First-principles data

crystal & symmetry & theory & electrical resistivity due to phonon scattering at room temperature along the least resistive direction [μΩ·cm] & electrical resistivity anisotropy ratio (max/min) & ρ$_{ph}$(77 K) from Ziman's resistivity formula [μΩ·cm] & phonon-limited TCR at room temperature [% per K] & τ$_{Drude}$(300 K) [fs] & ħω_p (PBEsol) [eV] \\
\hline
hexagonal GaZnY & P6$_{3}$mc, #186 & DFT-PBEsol & 13.67 & 3.83 & 2.89 & 0.36 & 39.6 & 2.61 \\